rev-vdW-DF2 gives HfZrTiTe6 in Cm a density of states within about 0.2 eV of the Fermi level of 0.369 states/eV per atom.